Calculated properties

1. Ti₄Rh₃Ir [P4/mmm], 193Ir Mössbauer effect: r2SCAN meta-GGA iridium isomer shift referenced to metallic iridium 1.36 mm/s